DFT (PBEsol) gives HgBiAs (R3m, #160) a lattice parameter a of 4.003 Å, a unit cell dimension c of 17.45 Å, a ρ_calc of 9.963 g/cc, a mean nearest-neighbour distance of 2.872 Å and a closest atom–atom distance of 2.828 Å.
DFT (r2SCAN) gives In4Al2B2Sb7As (Imm2) a ΔEf of 0.09 eV/atom.